{"formula": "CsLiTeO4", "sg": "I-4", "case": "(100) surface, 12.1 Å film", "xc": "PBE+D3(BJ)", "calculated min. direct gap [eV]": 2.714}
{"formula": "ordered AlP0.5As0.5(100) surface", "sg": "#31", "case": "9.9 Å thick film", "xc": "HSEsol", "calculated min. direct gap [eV]": 1.469}
{"formula": "LaH3(110) surface", "sg": "#225", "case": "11.7 Å thick film", "xc": "PBE+D3(BJ)", "calculated min. direct gap [eV]": 0.678, "lab value": "bulk LaH3 (Fm-3m): optical gap = 1.87 eV"}
{"formula": "wurtzite AlN", "sg": "P63mc", "case": "(10-10) surface, 10.8 Å film", "xc": "optB86b-vdW", "calculated min. direct gap [eV]": 2.721, "lab value": "bulk AlN (P63mc): band gap = 6.0 eV (direct)"}